Computed values

Hf6VSb2 (P31m), neutral Hf-on-Sb antisite, 27-atom cell
functional: r²SCAN
electronic DOS in a window of about ±0.4 eV centered on the Fermi energy: 0.813 states/eV per atom

Cs4H3Br (Pmmm)
functional: LDA
ΔHf: -0.69 eV per atom

AgCu7, (100) film, about 7 Å thick, with Ni for the outermost Ag
functional: PBEsol
remark: doubtful
electronic DOS in a window of about ±0.2 eV centered on the Fermi energy: 0.364 states/eV per atom

Mn3Ga (P21/m)
functional: PBEsol
remark: doubtful
unit-cell parameter a: 5.034 Å
unit-cell parameter b: 4.143 Å
lattice parameter c: 5.035 Å

HfZrRh2Cu2Zn2 (C222)
functional: PBEsol
mean atomic volume: 14.8 Å^3/atom

MgSeO4 (I-4), (100) surface, 8.1 Å film
functional: N12-SX
remark: doubtful: it includes the strain energy of another functional's geometry
surface energy: 0.41 J m⁻²

CsUHfTe5 (Pmma)
functional: PBEsol
magnetization M: 0.23 Bohr magnetons per atom

ZrS (zirconium monosulfide) (P4/nmm), Pd_Zr, 1 of 16 replaced
functional: LDA
remark: doubtful: it includes the strain energy of another functional's geometry
substitutional energy: 1.67 eV

ScPd2Sn (10-10) (P63/mmc), 11.6 Å thick film
functional: r2SCAN+SOC
remark: doubtful
electronic DOS in a window of about ±0.2 eV centered on the Fermi energy: 0.492 states/eV per atom

Ti2Ta (P21/m), Nb_Ti (site 1 of 8), 1 of 32 replaced
functional: MACE-MPA-0 (machine-learned potential)
substitutional energy: 0.03 eV

LaAg2Si2 (100) (I4/mmm), 8.5 Å thick film
functional: SCAN+rVV10
electronic DOS in a window of about ±0.2 eV centered on the Fermi energy: 0.458 states/eV per atom

Ni15In4Sn (P4/mmm)
functional: PBEsol+DMFT
largest paramagnetic-state d-shell local moment at long times: 0.196 μ_B
max. d-shell μ_inst: 0.999 μ_B

Sn5O6 (P21/c)
functional: rVV10
calculated max. energy gap near EF: 1.791 eV
calculated E_gap (HOMO-LUMO): 1.791 eV

MgGa3 (I4/mmm)
functional: r2SCAN+SOC
electronic DOS in a window of about ±0.4 eV centered on the Fermi energy: 0.334 states/eV per atom

Ba2CdAsBi (Cmc21)
functional: PET-MAD-S 1.6+D3(BJ) (machine-learned potential)
remark: without LO-TO splitting
highest phonon wavenumber at q = 0 (without LO–TO splitting): 159 cm⁻¹

FeCoSi, (010) film, about 7 Å thick
functional: BEEF-vdW
electronic DOS in a window of about ±0.2 eV centered on the Fermi energy: 0.789 states/eV per atom
spin polarization near the Fermi level: -32.83 %
largest single-site spin moment (m_max): 2.451 μ_B

YAsS (010) (Pnma), 3.8 Å thick film
functional: PBEsol
surface energy: 0.72 J m⁻²

WPt5 (10-10) (R32), 4.2 Å thick film
functional: HSE06
work function Φ: 5.15 eV

FePd8 (I4/mmm), neutral Pd vacancy (next to 1 Fe and 11 Pd), 27-atom cell, Fe-rich
functional: r²SCAN
remark: doubtful: it includes the strain energy of another functional's geometry
formation energy: 1.21 eV

AlB2-type NbB2 (P6/mmm), N substituting for B, 1 in 16
functional: r²SCAN
electronic DOS in a window of about ±0.4 eV centered on the Fermi energy: 0.358 states/eV per atom

ScRhCuSi2 (100) (I-4m2), 7.7 Å thick film
functional: HISS
electronic DOS in a window of about ±0.2 eV centered on the Fermi energy: 0.431 states/eV per atom

LaCoGe2, (001) surface slab, approx. thickness 8 Å, Ni instead of the outermost Co
functional: r²SCAN
work function Φ: 3.87 eV

ScSbNi2O6 (R3)
functional: PBEsol
calculated max. energy gap near EF: 1.083 eV
calculated E_gap (HOMO-LUMO): 1.083 eV

MoPd6Zn (P4/mmm), neutral Zn-on-Mo antisite, 32-atom cell, from the pure elements
functional: LDA
remark: doubtful: it includes the strain energy of another functional's geometry
formation energy: -0.94 eV